[PBEsol] Sc4Ir2CuAgAl8 (space group Cm): density of states within about 0.4 eV of the Fermi level = 0.452 states/eV per atom, energy of mixing from Sc2IrCuAl4 and Sc2IrAgAl4 in the Amm2 structure = -2.137 meV/atom